| compound | symmetry | case | method | remark | substitution energy [eV] |
|---|---|---|---|---|---|
| Ge$_{2}$Sc$_{2}$SeTe$_{4}$ | Cm, #8 | Sn$_{\mathrm{Sc}}$ (next to 2 Se and 4 Te), 1-in-8 replacement | MACE-MPA-0 (machine-learned potential) | - | 2.4 |
| In$_{2}$Ga$_{3}$AlSb$_{6}$ | P3m1, #156 | S$_{\mathrm{Sb}}$ (site 6 of 6), 1-in-18 replacement | PBEsol+D3(BJ) | doubtful: it includes the strain energy of another functional's geometry | -0.5 |
| HfTaC$_{2}$ | R-3m, #166 | F$_{\mathrm{C}}$, 1-in-14 replacement | PBE | - | -1.5 |
| GeSi2C2Sn | P3m1 | B substituting for C (next to 3 Si and 1 Sn), 1 in 8 | PET-MAD-S 1.6 (machine-learned potential) | - | -0.9 |
| Hf$_{2}$ZrTiN$_{4}$ | I4/mmm, #139 | O$_{\mathrm{N}}$ (next to 2 Hf, 2 Ti and 2 Zr), 1-in-16 replacement | PBE | doubtful: it includes the strain energy of another functional's geometry | -1.4 |
| PdAu | R-3m, #166 | Ag$_{\mathrm{Au}}$, -0.5% biaxial strain in the (0001) plane (cubic {111}), 1 in 16 substituted | PBEsol | - | -0.1 |
| In$_{5}$AlAs$_{2}$Sb$_{4}$ | P3m1, #156 | S$_{\mathrm{Sb}}$ (site 3 of 4), 1-in-16 replacement | PW91 | doubtful: it includes the strain energy of another functional's geometry | -0.4 |
| ordered MoS$_{0.25}$Te$_{1.75}$ | P3m1, #156 | Sn$_{\mathrm{Mo}}$ (site 2 of 4), 1-in-12 replacement | PET-OMat-S (machine-learned potential) | doubtful: it includes the strain energy of another functional's geometry | 2.5 |
| ordered Mg$_{0.75}$Zn$_{0.25}$O | Cmmm, #65 | Al$_{\mathrm{Zn}}$, 1-in-4 replacement | PBE | - | -1.0 |
| δ-AuSn | P63/mmc | Sb substituting for Sn, 1 in 16 | BLYP | doubtful: it includes the strain energy of another functional's geometry | 0.1 |
| SnGe9 | Cm | Si substituting for Ge (site 8 of 9), 1 in 27 | PBEsol | - | 0.1 |
| ordered SnS$_{1.5}$Se$_{0.5}$ | P3m1, #156 | As$_{\mathrm{Se}}$, 1-in-4 replacement | PBE+D3(BJ) | - | 1.5 |
| Li$_{2}$Mg | Cmcm, #63 | Cd$_{\mathrm{Mg}}$, 1-in-12 replacement | PBE+D3(BJ) | doubtful: it includes the strain energy of another functional's geometry | -0.6 |
| α-Si$_{3}$N$_{4}$ | P31c, #159 | S$_{\mathrm{N}}$ (site 4 of 4), 1-in-16 replacement | PBEsol | doubtful: it includes the strain energy of another functional's geometry | 4.7 |
| Nb$_{2}$CP MAX phase | - | Sc$_{\mathrm{Nb}}$, 1-in-16 replacement | r2SCAN | - | -0.9 |
| Ca$_{2}$NCl | P-3m1, #164 | O$_{\mathrm{N}}$, 1-in-9 replacement | PBE | - | -2.6 |
| WC-type MoC | - | Nb$_{\mathrm{Mo}}$, 1-in-18 replacement | PBEsol | - | 0.0 |
| ordered Cd$_{0.5}$Hg$_{0.5}$Br$_{2}$ | P-4m2, #115 | S$_{\mathrm{Br}}$ (next to 2 Hg), +0.75% (001) epitaxial strain, dopant fraction 1/16 | PET-OMat-S+D3(BJ) (machine-learned potential) | - | 1.9 |
| Mg6As2BiSb | Fmm2 | Si substituting for As, 1 in 10 | PBE | - | 1.7 |
| Sr$_{2}$TiRuO$_{6}$ | P4/mmm, #123 | La$_{\mathrm{Sr}}$, 1-in-8 replacement | r2SCAN | - | -1.9 |
| TaWS2Se2 | P3m1 | Br substituting for Se (next to 3 W), 1 in 8 | rVV10 | doubtful: the cell isn't fully relaxed | 0.7 |
| wurtzite InN | P6$_{3}$mc, #186 | Ga$_{\mathrm{In}}$, 1-in-18 replacement | r2SCAN | - | -0.8 |
| Si3Ge5 | P-43m | As substituting for Si, 1 in 12 | PBE | - | 0.5 |
| wurtzite AgI | - | Se$_{\mathrm{I}}$, 1-in-18 replacement | PET-OMat-S+D3(BJ) (machine-learned potential) | - | 1.1 |
| YAl$_{2}$Ge$_{2}$ | P-3m1, #164 | Ga$_{\mathrm{Ge}}$, 1-in-12 replacement | PET-MAD-S 1.6 (machine-learned potential) | - | -0.1 |
| wurtzite Si$_{0.5}$Ge$_{0.5}$ | P6$_{3}$mc, #186 | Sb$_{\mathrm{Ge}}$, 1-in-18 replacement | r2SCAN | doubtful: it includes the strain energy of another functional's geometry | 1.2 |
| ordered W$_{0.5}$Mo$_{0.5}$Se$_{2}$ | - | P$_{\mathrm{Se}}$ (next to 2 Mo and 1 W) in a sheet, 1-in-24 replacement | PET-OMat-S (machine-learned potential) | - | 0.8 |
| Li$_{9}$Al$_{4}$ | P-1, #2 | Hg$_{\mathrm{Al}}$ (site 1 of 2), 1-in-8 replacement | r2SCAN | doubtful: it includes the strain energy of another functional's geometry | -0.4 |
| Si$_{5}$C | P3m1, #156 | B$_{\mathrm{C}}$, 1-in-4 replacement | vdW-DF | doubtful: it includes the strain energy of another functional's geometry | -0.8 |
| Cs2Nb2I3Br3 | Amm2 | Cl substituting for I (5-fold site), 1 in 9 | MACE-MPA-0+D3(BJ) (machine-learned potential) | - | -0.7 |
| Cd$_{3}$Se$_{2}$Te | P2$_{1}$, #4 | S$_{\mathrm{Se}}$ (site 1 of 2), 1-in-8 replacement | PET-OMat-S (machine-learned potential) | - | 0.0 |
| MgZnW$_{2}$O$_{8}$ | P2, #3 | vanadium at the W position (site 1 of 2), 1-in-8 replacement | r2SCAN | - | 2.2 |